r2SCAN+rVV10 run on BaGe2As2 in P4_2mc, small electron polaron (remark: no self-trapped carrier was found) finished: polaron self-trapping energy = 0.00 eV
DFT-r2SCAN run on scheelite-type yttrium orthovanadate, small electron polaron finished: polaron self-trapping energy = 0.64 eV, energy level below the conduction band minimum = 1.49 eV, strain energy of the distorted lattice = 0.85 eV, activation energy for hopping = 0.25 eV
r2SCAN+rVV10 run on Te2SeO7 in Pmn2_1, small electron polaron finished: polaron self-trapping energy = 1.56 eV, energy level below the conduction band minimum = 3.67 eV, strain energy of the distorted lattice = 2.11 eV, activation energy for hopping = 1.06 eV
DFT-r2SCAN run on SrAgAsO4 in Cmcm, self-trapped electron (remark: no self-trapped carrier was found) finished: polaron self-trapping energy = 0.00 eV
DFT-r2SCAN run on Sr8PtSi2O14 in C2, small electron polaron finished: polaron self-trapping energy = 1.55 eV, energy level below the conduction band minimum = 2.90 eV, strain energy of the distorted lattice = 1.35 eV
DFT-r2SCAN run on Ag2BeGeSe4 in I-4, self-trapped hole polaron (remark: no self-trapped carrier was found) finished: polaron self-trapping energy = 0.00 eV
r2SCAN+rVV10 run on alpha-ZrI2 in P21/m, self-trapped hole (remark: no self-trapped carrier was found) finished: polaron self-trapping energy = 0.00 eV
DFT-r2SCAN run on Li4UO5 in I4/m, self-trapped hole polaron finished: polaron self-trapping energy = 0.39 eV, level position above the VBM = 0.98 eV, strain energy of the distorted lattice = 0.59 eV